Calculated properties

Cu4MnS5 (I-4), ε_biax = +1% in the (001) plane
functional: PBEsol+DMFT
largest lasting moment of a d shell in the paramagnet: 1.469 μB
largest instantaneous moment of a d shell: 2.426 μB
mass enhancement of the quasiparticles: 2.630

KSbSeTe (R3m)
functional: PBEsol
mean electron effective mass: 0.15 electron masses

Pt2VNb (P4/mmm)
functional: PET-OMat-S (machine-learned potential)
volume: 15 Å³ per atom

Mg4BC (P-3m1), P-3m1-type order, 100% pairs of dissimilar atoms
functional: HSE06
remark: doubtful: it includes the strain energy of another functional's geometry
energy relative to the P3m1 order: -0.152 meV/atom

Ru4Fe3Si (I4/mmm)
functional: HSE06
net magnetic moment: 0.0 μB per atom

IrHf2Si2 (C2/m)
functional: vdW-DF-cx
density of states within about 0.2 eV of the Fermi level: 0.467 states/eV per atom

Cd5Zn3S7Te (Cm)
functional: r²SCAN
volume: 24 Å³ per atom

dhcp Pd
functional: LDA
density of states within about 0.2 eV of the Fermi level: 2.080 states/eV per atom
mean Fermi velocity: 2.480 10⁵ m/s